DFT results

Compound	Case	Method	Remark	Result
defect complex of Sn_In and H near the interface of amorphous Al2O3 on amorphous In3GaZn2O8	a-Al2O3 side of interface 1, d = 0.0 Å	r2SCAN	one site in one model; not checked against measurements	binding energy of H relative to a free H atom (positive if bound), charge state +1 before and after binding 1.74 eV; H binding energy with EF at the valence band edge of a-In3GaZn2O8 (free-atom reference, positive = bound) 4.32 eV; energy required to remove the H atom to a free atom, with the Fermi level at midgap of amorphous In3GaZn2O8 3.73 eV; energy required to remove the H atom to a free atom, with the Fermi level at the CBM of amorphous In3GaZn2O8 3.14 eV
a regular Si-Si bond with added H near the interface of nitrided SiO2 on Si(001)	1.2 Å into the Si from interface 1	HSE06	one site in one model; the defect moves or rebonds away from this site; not checked against measurements	binding energy of H relative to a free H atom (positive if bound), charge state 0 before and after binding 1.44 eV
an O vacancy with added H near the interface of amorphous Al2O3 on amorphous InGaZnO4	2.0 Å into the amorphous Al2O3 from interface 2	HISS	one site in one model; a lower structure may be missing; the passivant doesn't stay bonded at the defect; a nearby site is lower; a lower state of another sort isn't counted; includes a wider rearrangement of the stack; not checked against measurements	H binding energy with EF at the valence band edge of a-InGaZnO4 (free-atom reference, positive = bound) 5.90 eV; energy required to remove the H atom to a free atom, with the Fermi level at midgap of amorphous InGaZnO4 4.13 eV; energy required to remove the H atom to a free atom, with the Fermi level at the CBM of amorphous InGaZnO4 2.35 eV
oxygen vacancy with incorporated hydrogen near the interface of amorphous SiO2 on amorphous InGaZnO4, model 2	a-InGaZnO4 side of interface 2, d = 6.4 Å	HSE06	one site in one model; includes a wider rearrangement of the stack; a lower structure may be missing; the passivant doesn't stay bonded at the defect; not checked against measurements	H binding energy with EF at the valence band edge of a-InGaZnO4 (free-atom reference, positive = bound) 5.41 eV; energy required to remove the H atom to a free atom, with the Fermi level at midgap of amorphous InGaZnO4 4.10 eV; energy required to remove the H atom to a free atom, with the Fermi level at the CBM of amorphous InGaZnO4 2.79 eV
N on O's site with added H near the interface of amorphous HfO2 on amorphous InGa3Zn2O8	6.4 Å into the amorphous InGa3Zn2O8 from interface 1	HISS	one site in one model; the passivant doesn't stay bonded at the defect; its depth differs with its charge; not checked against measurements	binding energy of H relative to a free H atom (positive if bound), charge state +1 before and after binding 4.31 eV
complex of one oxygen vacancy and one added hydrogen atom near the boundary between an amorphous Al2O3 film and bixbyite-phase In2O3(001)	4.7 Å from interface 1, on the bixbyite In2O3 side	HISS	one site in one model; the passivant doesn't stay bonded at the defect; not checked against measurements	binding energy of H relative to a free H atom (positive if bound), charge state +2 before and after binding 1.65 eV